CH₃CH₂C(O)CHCHCCHCH* + O* → CH₃CH₂C(O)CCHCCHCH* + OH* step on the (110) surface of Mo / RPBE//rev-vdW-DF2 / activation barrier with respect to the separately adsorbed reactants: 1.46 eV
the reaction Ta(CH3)3Cl2* + AlCl3* → Ta(CH3)3Cl* + AlCl4* on Al-terminated Al3Ta(110) / rev-vdW-DF2 (remark: this method missed its lab check; an adsorbed state has a lower form, perhaps behind a barrier; the barrier may be too low, as DFT didn't follow the whole path) / activation barrier with respect to the separately adsorbed reactants: 0.49 eV
the reaction CH* + O* → OH* + C* on Ir(111) / RPBE//rev-vdW-DF2 / activation barrier with respect to the separately adsorbed reactants: 1.95 eV
reaction TaNBr* + H* → TaN* + HBr* on N-terminated ε-TaN(10-11) / RPBE//rev-vdW-DF2 (remark: probably too high; only an estimate, as no saddle converged) / activation barrier with respect to the separately adsorbed reactants: 3.51 eV
C₂H₄* + O* → CH₂CH* + OH* step on the (211) surface of Rh / RPBE//rev-vdW-DF2 / activation barrier with respect to the separately adsorbed reactants: 1.58 eV
the reaction Sc(Cp)* + H* → Sc* + CpH* on Sc/Si-terminated ScSi(010) (axes c < a < b) / optB88-vdW//rev-vdW-DF2 (remark: the same calculation in rev-vdW-DF2 missed its lab check; the program warned about an electronic state; the saddle is only one stage's, and another may be higher; DFT didn't follow the whole path) / activation barrier with respect to the separately adsorbed reactants: 2.14 eV
reaction TiI4* + Si* → TiI3* + SiI* on Si/Ti-terminated C54-TiSi2(131) (axes a < b < c) / rev-vdW-DF2 (remark: this method missed its lab check; close to its periodic image, so may depend on the cell's size) / activation barrier with respect to the separately adsorbed reactants: 1.15 eV
elementary step H₂O* + I* → HI* + OH* on Al/Ir-terminated IrAl(110) / RPBE//rev-vdW-DF2 (remark: the saddle is mainly another motion than the bond's breaking) / activation barrier with respect to the separately adsorbed reactants: 1.45 eV
TiCl₄* + AlI₂* -> AlClI₂* + TiCl₃* on γ-TiAl(110) with Al termination / rev-vdW-DF2 (remark: this method missed its lab check; further bonds break past the saddle) / activation barrier with respect to the separately adsorbed reactants: 0.46 eV
the reaction Me-amd* + CH3OH* → HMe-amd* + CH3O* on Ru(10-11), HMe-amd: N,N'-dimethylacetamidine, Me-amd: N,N'-dimethylacetamidinate / r²SCAN+rVV10//rev-vdW-DF2 (remark: the same calculation in rev-vdW-DF2 missed its lab check) / activation barrier with respect to the separately adsorbed reactants: 0.39 eV
reaction dmap* + H2O* → Hdmap* + OH* on Cu(111), Hdmap: 1-dimethylamino-2-propanol, dmap: 1-dimethylamino-2-propoxide / rev-vdW-DF2 (remark: this method missed its lab check; the top lies below the separated reactants or products) / activation barrier with respect to the separately adsorbed reactants: 0.24 eV
CH₃C(CH)NC* + O* → CH₃C(C)NC* + OH* step on the (111) surface of Ni / optB88-vdW//rev-vdW-DF2 (remark: the same calculation in rev-vdW-DF2 missed its lab check) / activation barrier with respect to the separately adsorbed reactants: 1.23 eV
adsorbed NH₃ + adsorbed F → adsorbed NH₂ + adsorbed HF on Si-terminated TaSi₂(101̄2) / optB88-vdW//rev-vdW-DF2 (remark: the same calculation in rev-vdW-DF2 missed its lab check; the saddle is mainly another motion than the bond's breaking) / activation barrier with respect to the separately adsorbed reactants: 1.26 eV
reaction of adsorbed H₂O with adsorbed Cl to give adsorbed HCl and OH on silicon-terminated PtSi(011) (lattice constants b < a < c) / rev-vdW-DF2 (remark: this method missed its lab check; a lower minimum lies just before the saddle; the top lies below the separated reactants or products) / activation barrier with respect to the separately adsorbed reactants: 0.29 eV
Al(N(CH₃)₂)2 + NiCl₂ → Al(N(CH₃)₂)2Cl + NiCl (all species adsorbed, NiAl(110), Al/Ni termination) / optB88-vdW//rev-vdW-DF2 (remark: the same calculation in rev-vdW-DF2 missed its lab check; a lower minimum lies just before the saddle; the top lies below the separated reactants or products) / activation barrier with respect to the separately adsorbed reactants: -0.35 eV
Langmuir–Hinshelwood reaction between MoO₂NCl* and H* giving MoO₂N* and HCl* on Mo/N-terminated beta-Mo₂N(001) / optB88-vdW//rev-vdW-DF2 (remark: the same calculation in rev-vdW-DF2 missed its lab check; the program warned about an electronic state; only an estimate, as no saddle converged; the top lies below the separated reactants or products) / activation barrier with respect to the separately adsorbed reactants: 1.75 eV